## initially unpassivated rhodium (111) surface with fluorine adsorbed to an areal density of 24.1 atoms/nm², 0.75 nm² cell
r2SCAN+rVV10 results
remark: a rebuilt layer, which a real surface needn't reach; from a provisional projection; r2SCAN+rVV10's magnetism here may be an artefact
initial mean ICOHP of intact Rh–Rh backbonds, surface Rh later bonded to 1 added F: -1.25 eV
mean ICOHP of remaining rhodium–rhodium back bonds after the modification at surface Rh attached to 1 added F: -1.29 eV